{"compound": "ordered SrTa0.5Nb0.5O3", "space_group": "Fm-3m", "method": "DFT (r2SCAN)", "permittivity at 633 nm (ε1)": -1.3, "permittivity at 633 nm (ε2)": 0.77}
{"compound": "AgB2Rh5Y2", "space_group": "P4/mbm", "method": "DFT (r2SCAN)", "permittivity at 633 nm (ε1)": -4.4, "permittivity at 633 nm (ε2)": 21}
{"compound": "Au2InMg8", "space_group": "Imm2", "method": "DFT (r2SCAN)", "permittivity at 633 nm (ε1)": -27, "permittivity at 633 nm (ε2)": 23}
{"compound": "BaPd2P2", "space_group": "P4/mmm", "method": "DFT (r2SCAN)", "permittivity at 633 nm (ε1)": 1.6, "permittivity at 633 nm (ε2)": 6.3}
{"compound": "Nb2Cr3Mn", "space_group": "R-3m", "method": "DFT (r2SCAN)", "permittivity at 633 nm (ε1)": 5.4, "permittivity at 633 nm (ε2)": 37}
{"compound": "MoRhTa2", "space_group": "Fm-3m", "method": "DFT (r2SCAN)", "permittivity at 633 nm (ε1)": 17, "permittivity at 633 nm (ε2)": 28}
{"compound": "Al5Rh", "space_group": "I4/mcm", "method": "DFT (r2SCAN)", "permittivity at 633 nm (ε1)": 6.9, "permittivity at 633 nm (ε2)": 29}
{"compound": "Al2Fe9Ta", "space_group": "P4/mmm", "method": "DFT (r2SCAN)", "permittivity at 633 nm (ε1)": -2.9, "permittivity at 633 nm (ε2)": 31}
{"compound": "Pt6Rh2Zn", "space_group": "P4_2/mnm", "method": "DFT (r2SCAN)", "permittivity at 633 nm (ε1)": -20, "permittivity at 633 nm (ε2)": 26}
{"compound": "ScOsB2", "space_group": "Pnma", "method": "DFT (r2SCAN)", "permittivity at 633 nm (ε1)": 8.6, "permittivity at 633 nm (ε2)": 24}
{"compound": "Cr3Mg3O8", "space_group": "R-3m", "method": "r²SCAN+U", "permittivity at 633 nm (ε1)": 3.9, "permittivity at 633 nm (ε2)": 0.54}
{"compound": "Cd2Y", "space_group": "P6/mmm", "method": "DFT (r2SCAN)", "permittivity at 633 nm (ε1)": -6.4, "permittivity at 633 nm (ε2)": 11}
{"compound": "Y3Ni2Cu", "space_group": "P4/mmm", "method": "DFT (r2SCAN)", "permittivity at 633 nm (ε1)": -2.5, "permittivity at 633 nm (ε2)": 8.3}
{"compound": "MoPt3Rh4", "space_group": "I4/mmm", "method": "DFT (r2SCAN)", "permittivity at 633 nm (ε1)": -27, "permittivity at 633 nm (ε2)": 38}
{"compound": "Ba2Ag3AuZn4", "space_group": "P-4m2", "method": "DFT (r2SCAN)", "permittivity at 633 nm (ε1)": -9.8, "permittivity at 633 nm (ε2)": 18}
{"compound": "GeSb2Ti6", "space_group": "P-62m", "method": "DFT (r2SCAN)", "permittivity at 633 nm (ε1)": -3.9, "permittivity at 633 nm (ε2)": 15}